## orthorhombic YSc₂O₄ (#63)
r²SCAN+rVV10 results
ρ: 4.90 g/cm^3
energy relative to the most stable decomposition products: 16 meV per atom
E_coh per atom: 7.17 eV per atom
DOS at the Fermi level: 0.14 per eV per atom

## rock-salt SnTe (Fm-3m)
optB86b-vdW results
ρ: 6.37 g/cm^3
DOS at the Fermi level: 0.003 per eV per atom
observed: density = 6.5 g/cm³

## orthorhombic ordered Mg₀.₅Zn₀.₅Te (#31)
r²SCAN+rVV10 results
ρ: 4.67 g/cm^3
energy relative to the most stable decomposition products: 15 meV per atom
E_coh per atom: 2.89 eV per atom

## triclinic Sr₂VO₄ (#2)
r²SCAN+U results
ρ: 5.21 g/cm^3

## rhombohedral Zr₂NiAl₃ (#166)
r²SCAN+rVV10 results
ρ: 5.41 g/cm^3
energy relative to the most stable decomposition products: 8 meV per atom
E_coh per atom: 5.32 eV per atom
DOS at the Fermi level: 0.27 per eV per atom

## orthorhombic MnRh₅ (#65)
r²SCAN results
ρ: 11.47 g/cm^3
energy relative to the most stable decomposition products: 18 meV per atom
E_coh per atom: 5.22 eV per atom
DOS at the Fermi level: 1.02 per eV per atom

## AgHg2AlSe4 (I-42m)
r²SCAN+rVV10 results
ρ: 6.66 g/cm^3
energy relative to the most stable decomposition products: 17 meV per atom
E_coh per atom: 2.87 eV per atom

## Hf2TcPd (Fm-3m)
r²SCAN results
ρ: 13.29 g/cm^3
energy relative to the most stable decomposition products: 68 meV per atom
E_coh per atom: 6.40 eV per atom
DOS at the Fermi level: 0.71 per eV per atom

## cubic Ni₇BeSi₁₆ (#225)
r²SCAN results
ρ: 4.59 g/cm^3
energy relative to the most stable decomposition products: 64 meV per atom
E_coh per atom: 4.88 eV per atom
DOS at the Fermi level: 0.30 per eV per atom

## trigonal MgAl₂Ge₂ (#164)
r²SCAN results
ρ: 3.79 g/cm^3
energy relative to the most stable decomposition products: -26 meV per atom
E_coh per atom: 3.46 eV per atom
DOS at the Fermi level: 0.09 per eV per atom

## orthorhombic La₃Ni₄P₄ (#71)
r²SCAN+rVV10 results
ρ: 6.83 g/cm^3
energy relative to the most stable decomposition products: 28 meV per atom
E_coh per atom: 5.42 eV per atom
DOS at the Fermi level: 0.44 per eV per atom

## Mg16Hf7MoO32 (C2/m)
r²SCAN results
ρ: 5.25 g/cm^3
energy relative to the most stable decomposition products: 104 meV per atom
E_coh per atom: 6.15 eV per atom

## Ag2CdGeTe2S2 (C2)
r²SCAN+rVV10 results
ρ: 5.62 g/cm^3
energy relative to the most stable decomposition products: 35 meV per atom
E_coh per atom: 3.12 eV per atom

## tetragonal Cr₂TeO₆ (#136)
r²SCAN+U results
ρ: 5.79 g/cm^3
energy relative to the most stable decomposition products: -124 meV per atom

## orthorhombic PtVO₄ (#65)
r²SCAN results
ρ: 8.30 g/cm^3
energy relative to the most stable decomposition products: 41 meV per atom
E_coh per atom: 5.27 eV per atom

## Rh3CuAl2 (P-3m1)
r²SCAN results
ρ: 9.07 g/cm^3
energy relative to the most stable decomposition products: 5 meV per atom
E_coh per atom: 5.38 eV per atom
DOS at the Fermi level: 0.44 per eV per atom